{"formula": "CaO2", "sg": "C2/c", "xc": "the study of doping limits (r2SCAN, against HSE06's band edges)", "p-type Fermi-level pinning energy above the valence-band maximum [eV]": -0.64}
{"formula": "Ag2CdGeSeS3", "sg": "Pc", "xc": "r2SCAN", "total magnetic moment per atom [μB per atom]": 0.0}
{"formula": "Co7Zn2", "sg": "C2/m", "xc": "r2SCAN", "E_f [eV per atom]": 0.0}
{"formula": "MgTaN2", "sg": "I4_1/amd", "case": "(001) face", "xc": "r2SCAN", "non-dissociative H2 adsorption energy with the r2SCAN functional [eV]": -0.12}
{"formula": "FeNiPt2", "sg": "P4/mmm", "case": "(111) surface", "xc": "r2SCAN", "surface energy γ [J m-2]": 1.9}
{"formula": "Li2MgSiTe2Se2", "sg": "Pc", "xc": "r2SCAN", "calculated density [g/cm^3]": 3.64, "E_compound − E_competing phases [meV atom⁻¹]": 12, "cohesion energy [eV per atom]": 3.34}
{"formula": "ordered Ba0.5Ca0.5H2", "sg": "P-1", "xc": "a fit to the RPA's screening (on r2SCAN's bands)", "inverse screening length μ [Å⁻¹]": 1.22}
{"formula": "Cu9Mg4Cd2Sb3O18", "sg": "C2/m", "xc": "r2SCAN+rVV10", "E_f [eV per atom]": -1.5}
{"formula": "Pd9Se", "sg": "P4/nmm", "xc": "r2SCAN+rVV10", "remark": "the magnetic order is undecided", "maximum on-site magnetic moment [μ_B]": 0.45, "volume magnetization μ_0M [T]": 0.17, "modulus of the electron spin polarization P(E_F) [%]": 52, "energy change from FM to the most stable non-FM ordering [meV per magnetic atom]": 0.0}
{"formula": "willemite-type Zn2GeO4", "xc": "r2SCAN", "hole self-trapping energy [eV]": 0.51, "energy of the self-trapped hole level above the valence band maximum [eV]": 1.45}
{"formula": "Zn3Re4Si5O6N10", "sg": "Pm", "xc": "PBEsol", "modulus of elasticity in shear [GPa]": 147, "Young's modulus (Y) [GPa]": 373}
{"formula": "Rb2HfO3", "sg": "Cmcm", "xc": "r2SCAN", "modulus of elasticity in shear [GPa]": 22, "Young's modulus (Y) [GPa]": 58}
{"formula": "GaCl3", "sg": "P21/c", "measured": "GaCl3 (phase not stated): density 2.47 g/cm³ (solid)", "xc": "optB86b-vdW", "calculated density [g/cm^3]": 2.71, "E_compound − E_competing phases [meV atom⁻¹]": -202}
{"formula": "K3Sr5Ge4Ta4O24", "sg": "P-43m", "xc": "r2SCAN", "atomic volume [Å³ per atom]": 12}
{"formula": "Sc3V2C4", "sg": "R-3m", "xc": "r2SCAN", "atomic volume [Å³ per atom]": 12}
{"formula": "Si3P4", "sg": "I-42m", "xc": "r2SCAN", "atomic volume [Å³ per atom]": 19}
{"formula": "Cs2Rb3Na2Ag8V5O20", "sg": "I222", "xc": "r2SCAN+rVV10", "electron DOS mass [mₑ]": 1.62, "density of states effective mass of holes m_dh [mₑ]": 2.22, "smallest splitting between the lowest and next conduction bands near the conduction band minimum [eV]": 0.01, "electron effective mass in the lightest direction [mₑ]": 0.89, "electron effective mass in the heaviest direction [mₑ]": 5.54, "absolute CBM offset between spin channels [eV]": 0.00}
{"formula": "RaAc5Sb2Te4", "sg": "P4/mmm", "xc": "r2SCAN+rVV10", "calculated density [g/cm^3]": 7.51, "E_compound − E_competing phases [meV atom⁻¹]": 30, "cohesion energy [eV per atom]": 4.76, "density of states at the Fermi energy [per eV per atom]": 0.38}
{"formula": "emplectite (BiCuS2)", "xc": "rev-vdW-DF2", "total magnetic moment per atom [μB per atom]": 0.0}
{"formula": "Sr2NdN2Cl", "sg": "P-3m1", "xc": "vdW-DF-cx", "atomic volume [Å³ per atom]": 20}
{"formula": "Al4Ge3SiTe4", "sg": "R-3m", "xc": "HSE06", "calculated minimum direct band gap [eV]": 1.25, "calculated band gap in the presence of spin-orbit coupling [eV]": 1.19}
{"formula": "RbYHf2O6", "sg": "P21/c", "xc": "r2SCAN+rVV10", "modulus of elasticity in shear [GPa]": 55, "Young's modulus (Y) [GPa]": 141}
{"formula": "In(OH)S", "sg": "Cmc2_1", "case": "(010) face", "xc": "HSE06, as a correction to r2SCAN+rVV10", "HSE06 ionization potential of the most stable surface [eV]": 5.42, "depth of the HSE06 conduction band minimum below the vacuum level [eV]": 3.56}
{"formula": "WMnIr2", "sg": "P4/mmm", "xc": "r2SCAN", "maximum on-site magnetic moment [μ_B]": 3.73, "volume magnetization μ_0M [T]": 0.00, "modulus of the electron spin polarization P(E_F) [%]": 0.00, "energy change from FM to the most stable non-FM ordering [meV per magnetic atom]": -214.3}
{"formula": "Ba4Au2WO6", "sg": "P-3m1", "xc": "r2SCAN", "ε_∞": 4.31, "min. optical phonon freq. (Γ point) [1/cm]": 17, "maximum phonon frequency ω_max at Γ (with NAC) [1/cm]": 800}
{"formula": "BaSO4", "sg": "I4_1/amd", "case": "(001) face", "xc": "r2SCAN", "surface energy γ [J m-2]": 0.4}
{"formula": "Ni2Pt3", "sg": "P4/m", "xc": "r2SCAN", "calculated density [g/cm^3]": 17.12, "E_compound − E_competing phases [meV atom⁻¹]": 37, "cohesion energy [eV per atom]": 5.37, "density of states at the Fermi energy [per eV per atom]": 1.15}
{"formula": "Sr4SiTeSe", "sg": "Cc", "xc": "G0W0 with spin-orbit coupling", "calculated band-gap energy [eV]": 1.8}
{"formula": "La5B4N9", "sg": "Pbcm", "xc": "HSE06", "calculated band-gap energy [eV]": 2.2}
{"formula": "Sc3Ni6Si2", "sg": "Im-3m", "xc": "PBEsol", "atomic volume [Å³ per atom]": 13}
{"formula": "Pt4Ge2As3Se3", "sg": "P2_1", "xc": "r2SCAN", "E_f [eV per atom]": -0.6}
{"formula": "AgNiO2", "sg": "Pmmn", "case": "(001) face", "xc": "r2SCAN", "surface energy γ [J m-2]": 0.5}